Simulation summary

formula  case  method  remark  electric quadrupole interaction constant C_Q(⁶⁷Zn) [MHz]  EFG asymmetry parameter η
amorphous InGaZnO4 quenched at 270 K/ps  Zn atom (bonded to 4 O; to 5 O without the defect; 2.67 Å from the defect) at an O vacancy (charge +2; the missing O was bonded to 2 In and 2 Zn; nearest metals In at 2.2 Å, In at 2.4 Å, Zn at 2.7 Å, Zn at 2.9 Å and Zn at 3.1 Å)  r2SCAN meta-GGA  such values missed their lab check; a learned potential made the glass  -14.0  0.65